| crystal | space group | system | functional | result |
|---|---|---|---|---|
| HfSn2 | P6222 | - | r2SCAN | atomic volume 22 Å3/atom |
| MgCd4Te5 | I-4 | - | HSE06 | theoretical smallest direct gap 1.86 eV; bandgap calculated with spin–orbit coupling (SOC) 1.57 eV |
| ordered ScSe$_{0.25}$S$_{0.75}$ | #65 | - | r2SCAN+rVV10 | heat of formation -2.1 eV atom⁻¹ |
| cubic perovskite BaMoO$_{3}$ | - | (210) facet | PBEsol | surface energy per unit area 1.5 J/m2 |
| Cu$_{2}$GeHgS$_{2}$Se$_{2}$ | #5 | - | r2SCAN | minimum anti-site pair energy 0.28 eV |
| Y4BS3 | R-3m | - | r2SCAN+rVV10 | area-weighted mean surface energy from the Wulff construction 0.95 J/m2; relative area of the most exposed facet family in the Wulff construction 71 %; flatness of the equilibrium crystal habit 1; crystal elongation from the Wulff construction 1.3; sphericity of the Wulff shape 0.86; formation energy at a particle size of 5 nm -1.638 eV atom⁻¹ |
| LaIrIn2 | Cmcm | (112) surface | r2SCAN | E$_{vac}$ − E$_{F}$ 3.7 eV |
| Mg$_{5}$Zn$_{6}$ | #65 | - | r2SCAN | incompressibility 60 GPa |
| orthorhombic Cr$_{2}$Mo$_{3}$O$_{12}$ | #60 | - | r2SCAN+U | ρ 3.55 g/cm3; energy relative to the most stable decomposition products -21 meV atom⁻¹ |
| MoNb$_{3}$W | #107 | - | r2SCAN+rVV10 | total magnetic moment per atom 0.0 Bohr magnetons per atom |
| Al$_{2}$Ba$_{3}$Ge$_{3}$ | #63 | - | r2SCAN | incompressibility 33 GPa |
| Co$_{14}$Pd | #136 | (210) facet | r2SCAN | surface energy per unit area 2.2 J/m2 |